crystal, space group, system, lab value, method, result
NbV2Se3, "Cmcm, orthorhombic", -, -, r2SCAN+rVV10, mass per unit volume 6.44 g/cm³; E_coh 5.02 eV/atom
HfMo4C5, R-3m, -, -, r2SCAN, mass per unit volume 9.71 g/cm³; energy relative to competing phases 42 meV/atom; E_coh 7.00 eV/atom; Fermi-level density of states 0.20 per eV per atom
ordered In0.5Al0.5N, "Pna2_1, orthorhombic", spin polarization neglected, -, r2SCAN+rVV10, mass per unit volume 5.57 g/cm³; E_coh 4.90 eV/atom
Mn2Au3Sb3, "P3_1, trigonal", -, -, r2SCAN+rVV10, mass per unit volume 9.45 g/cm³; energy relative to competing phases 47 meV/atom; E_coh 3.50 eV/atom; Fermi-level density of states 0.28 per eV per atom
bismuth trisulfide, "R-3m, rhombohedral", -, "Bi2S3 (Pnma): cohesive energy = 1393.7 kJ/mol (298 K, standard enthalpy of atomisation); Bi2S3 (bismuthinite, Pnma): density = 6.8 g/cm³ (specific gravity of mineral)", r2SCAN+rVV10, mass per unit volume 6.53 g/cm³; E_coh 3.28 eV/atom
Ca3La2N4, "Cmc2_1, orthorhombic", -, -, r2SCAN, mass per unit volume 4.71 g/cm³; energy relative to competing phases 40 meV/atom; E_coh 4.87 eV/atom
Nb2ReCoB3, "Cmcm, orthorhombic", -, -, r2SCAN, mass per unit volume 10.34 g/cm³; E_coh 6.84 eV/atom; Fermi-level density of states 0.427 per eV per atom
PtIr2O6, "Pmn2_1, orthorhombic", -, -, r2SCAN, mass per unit volume 11.69 g/cm³; energy relative to competing phases 5 meV/atom; E_coh 4.94 eV/atom; Fermi-level density of states 0.33 per eV per atom
MnGe2, "Pmmm, orthorhombic", -, -, r2SCAN, mass per unit volume 6.72 g/cm³; E_coh 3.65 eV/atom; Fermi-level density of states 0.232 per eV per atom
WBeB, P-6m2, -, -, r2SCAN, mass per unit volume 12.21 g/cm³; E_coh 6.27 eV/atom; Fermi-level density of states 0.251 per eV per atom
SrW2O7, P-1, -, -, r2SCAN, mass per unit volume 6.68 g/cm³; energy relative to competing phases 24 meV/atom; E_coh 6.40 eV/atom
Ti2V3P5, "P6_3/mmc, hexagonal", -, -, r2SCAN+rVV10, mass per unit volume 4.54 g/cm³; energy relative to competing phases 44 meV/atom; E_coh 5.29 eV/atom; Fermi-level density of states 0.55 per eV per atom
Mn2PbAs2, I4/mmm, -, -, r2SCAN, mass per unit volume 7.18 g/cm³; energy relative to competing phases 94 meV/atom; E_coh 3.27 eV/atom; Fermi-level density of states 0.20 per eV per atom
Zr2CoRh5, "P4/mmm, tetragonal", -, -, r2SCAN, mass per unit volume 10.49 g/cm³; energy relative to competing phases 27 meV/atom; E_coh 6.06 eV/atom; Fermi-level density of states 0.63 per eV per atom
MoCu3, "Fm-3m, cubic", -, -, r2SCAN, mass per unit volume 9.46 g/cm³; energy relative to competing phases 364 meV/atom; E_coh 3.96 eV/atom; Fermi-level density of states 0.72 per eV per atom
TiSnO4, "P2_1/c, monoclinic", -, -, r2SCAN+rVV10, mass per unit volume 5.71 g/cm³; E_coh 5.92 eV/atom